amorphous HfO2 surface with OH at an areal density of 6.7 nm⁻², surface Hf atom (bonded to 6 O, and to As of the adsorbate; 3.3 Å below the adsorbate-free surface's top heavy atom) beside intact adsorbed AsH3, coverage 0.84 per nm² by r2SCAN+rVV10 (remark: one small patch, and a learned potential made the glass) => length of the shortest hafnium–oxygen bond 1.98 Å, longest Hf–O bond 2.25 Å, interatomic distance of the Hf-As bond (substrate to adsorbate) 3.15 Å